First-principles data

InB2NAs2 [P3m1, trigonal] | HSE06 hybrid DFT | computed band gap Eg 0.00 eV